Compound; Space group; Case; Functional; Remark; Result
Al₂GaP₂As; P3m1, trigonal; -; GGA-PBE; -; mean electron effective mass 0.35 electron masses
Be2RuPt; P4/mmm; at 8 GPa; r²SCAN+rVV10; -; "density of states within about 0.2 eV of the Fermi level 0.548 states/eV per atom; mean Fermi velocity 5.349 10⁵ m/s"
PtSe2; -; sheet, +2.4% uniaxial strain in its plane, at right angles to a shortest lattice vector; PW91; doubtful; hole mass (harmonic mean over directions) 0.686 m_e
Zr₃STe₅; P3m1, trigonal; -3% biaxial (0001) strain at constant perpendicular cell length; DFT-LDA; -; density of states within about 0.2 eV of the Fermi level 0.363 states/eV per atom
WMoSi₄; P2, monoclinic; -; GGA-PBEsol; -; "shortest distance from Si to its first shell of neighbours 2.548 Å; longest distance from Si to its first shell of neighbours 2.676 Å"
LaAg₂; Imma, orthorhombic; +3% biaxial (010) strain at constant perpendicular cell length; MACE-MPA-0 (machine-learned potential); -; "energy relative to the unstrained cell 17.74 meV/atom; mean in-plane stress, positive in tension 3.534 GPa"
Sc₂In₂AlN₅; C2/m, monoclinic; -; r²SCAN; -; "lattice constant a 10.59 Å; lattice constant b 3.184 Å; lattice constant c 7.773 Å; density 6.087 g/cm³; mean distance to the nearest neighbour 2.181 Å; β of the conventional cell 119.9 °"
FeCoPtNi; Pmmm, orthorhombic; -; PET-OMat-S (machine-learned potential); -; volume 12.4 Å³ per atom